| Crystal | Space group | System | Method | Remark | Result |
|---|---|---|---|---|---|
| TaS2 | R-3m | +2.25% shear strain between [11-20] and [1-100] | r²SCAN+D3(BJ) | - | lowest Γ-point phonon frequency excluding acoustic modes (imaginary reported as negative) 222.9 cm^-1 |
| AcHgO6I | P312 | (0001) plane strained biaxially by -1.5% | DFT (r2SCAN) | - | ε_⊥ (normal to the (0001) plane) 1.920 % |
| CaAgGeSi2 | I4mm | - | HSE03 | - | density of electronic states g(E) within roughly 0.2 eV on either side of the Fermi level 0.207 states/eV per atom |
| ordered Cs1.5K0.5Te | P-4m2 | - | DFT (PBEsol) | - | K_0 12 GPa |
| Na2LiSbS4 | P-42m | - | hybrid DFT (HSE06) | doubtful | harmonic mean of the directional hole effective masses 3.742 m0 |
| ScNaTe2 | R3m | - | DFT (r2SCAN) | - | E_form -1.35 eV/atom |
| Cs4ZnP2 | R-3m | (0001) plane strained biaxially by +0.8% | DFT (r2SCAN) | - | ε_s 9.0 |
| Y2VBiO8 | I-4m2 | - | PET-OMAD-S (machine-learned potential) | - | elastic constant C44 31.85 GPa; Poisson's ratio (Voigt–Reuss–Hill average) 0.347; aggregate compressional wave velocity V_P 5.703 km s⁻¹; transverse elastic wave velocity in the polycrystal 2.759 km s⁻¹; θ_D^el 380.0 K |
| potassium hexafluorobromate | R-3 | in the KClF6 lattice | DFT (PBEsol) | - | ε_s 8.5 |
| BaMnGa2Ge | P4/mmm | (100) plane strained biaxially by +2.4% | hybrid DFT (HSE06) | - | density of electronic states g(E) within roughly 0.2 eV on either side of the Fermi level 0.315 states/eV per atom; ΔE vs. the undeformed cell 15.93 meV per atom; average of the two in-plane principal stresses (tension taken as positive) 4.882 GPa |
| Cs2SrMnBr6 | Fm-3m | - | r²SCAN+rVV10 | - | average volume per atom 35.4 Å³ per atom |
| Hf2PtPd | Amm2 | - | MACE-MPA-0 (machine-learned potential) | - | average volume per atom 18.7 Å³ per atom |
| Ti2TaIn | P4/mmm | - | OFR2 | - | density of electronic states g(E) within roughly 0.2 eV on either side of the Fermi level 0.944 states/eV per atom; mean Fermi speed 3.314 10⁵ m/s |
| lutetium stannate | C2/m | - | hybrid DFT (HSE06) | - | E_form -2.51 eV/atom |
| Y2HfN3 | P-3m1 | - | DFT (PBEsol) | - | density of electronic states g(E) within roughly 0.2 eV on either side of the Fermi level 0.183 states/eV per atom; VRH shear modulus G 150.5 GPa; modulus of elasticity (Hill average) 363.2 GPa; elastic constant C11 399.4 GPa; elastic constant C12 101.8 GPa; elastic constant C13 114.5 GPa |
| Zr3AuAl3Si2 | P-62m | - | PET-OMat-S (machine-learned potential) | - | VRH shear modulus G 27.65 GPa; modulus of elasticity (Hill average) 77.20 GPa; elastic constant C11 146.5 GPa; elastic constant C12 129.4 GPa; elastic constant C13 93.84 GPa; elastic constant C33 187.7 GPa |
| TiIr3O8 | R-3 | - | DFT (PBEsol) | - | average volume per atom 9.6 Å³ per atom |
| KCoSe2 | R3m | - | mBEEF | - | average volume per atom 21.4 Å³ per atom |
| TiSnS2Te2 | P3m1 | - | rVV10 | - | lowest Γ-point phonon frequency excluding acoustic modes (imaginary reported as negative) 23.39 cm^-1 |
| ZrTaTiSi6 | P2 | - | hybrid DFT (HSE06) | doubtful: it includes the strain energy of another functional's geometry | E_form -0.55 eV/atom |
| barium hexafluorosilicate | R-3m | uniaxial strain ε = +1% along [0001] | PET-MAD-S 1.6 (machine-learned potential) | without LO-TO splitting | highest phonon wavenumber at q = 0 (without LO–TO splitting) 703 cm^-1 |
| Na2PdS2 | Cmc21 | - | SevenNet-l3i5 (machine-learned potential) | - | average volume per atom 20.7 Å³ per atom |
| MgHg2Zn2S5 | I-4m2 | - | vdW-DF-C09 | - | conduction-band effective mass 0.12 m0 |
| BaSr3Mg2As4 | Cm | - | TASK | - | calculated electronic band gap 2.21 eV |
| RbZnSbCl6 | P312 | - | DFT (PBEsol) | - | conduction-band effective mass 1.15 m0 |
| C4BiSbO6 | Cm | - | HSE06+D3 | - | average nearest-neighbor distance around Bi (CN = 5) 2.266 Å; average nearest-neighbor distance around Sb (CN = 5) 2.217 Å |
| Ni6FeSb | Cmmm | - | PBEsol+SOC | - | density of electronic states g(E) within roughly 0.2 eV on either side of the Fermi level 0.967 states/eV per atom; maximum local spin moment 2.847 Bohr magnetons; maximum absolute local orbital moment 0.068 Bohr magnetons |
| TiZrPtS6 | P3m1 | - | r²SCAN+D3(BJ) | - | E_form -1.31 eV/atom |
| MgMoN2 | P63/mmc | uniaxial strain ε = +1% along [0001] | PET-OMAD-S (machine-learned potential) | - | ΔE vs. the undeformed cell 1.404 meV per atom; uniaxial stress (tension positive) 4.705 GPa |
| Rh3Ir | Pm-3m | uniaxial strain ε = +3% along [001] | GAM | - | density of electronic states g(E) within roughly 0.2 eV on either side of the Fermi level 1.527 states/eV per atom; mean Fermi speed 4.278 10⁵ m/s; ΔE vs. the undeformed cell 10.99 meV per atom; uniaxial stress (tension positive) 8.818 GPa |
| YSc3In2N6 | P3m1 | (10-10) plane strained biaxially by +1.5% | hybrid DFT (HSE06) | - | average volume per atom 12.5 Å³ per atom |
| RbTlSn2Cl6 | R3 | - | DFT (r2SCAN) | doubtful: it relaxed to a cell whose proportions differ from the given one's by over 8% | E_form -1.40 eV/atom |